Computed values

We ran r2SCAN on Hg2GaC [No. 14] and found that its magnetization M is 0.00 Bohr magnetons per atom.